- Re5Os4B (space group #187), without spin polarization: r²SCAN computed band gap 0.0 eV
- Ca3IrO6 (space group #148): r²SCAN shear modulus 48 GPa, Young's modulus 125 GPa
- Fe3Al4Ge (space group P4/nmm): r²SCAN shear modulus 111 GPa, Young's modulus 255 GPa
- szmikite (MnSO4·H2O): r2SCAN+U spin polarisation of a current along its best direction 0.00 %, largest altermagnetic splitting 0.00 eV, mean altermagnetic splitting 0.000 eV, lead of the best altermagnetic order over the best other -1.6 meV per magnetic atom